Computed values

[DFT (PBE)] Na2CaNI (P4/mmm): average volume per atom = 23.3 Å3/atom